Computed values

We ran r2SCAN meta-GGA on a (01-11) slab of IrSc5Bi6Te6O36 (P321) (remark: may be polar) and found that its specific surface energy is 1.02 J m-2.